Calculated properties

## Ti6AgGa (space group P-6m2)
HSE06 results
remark: doubtful: it includes the strain energy of another functional's geometry
formation enthalpy: -0.05 eV atom⁻¹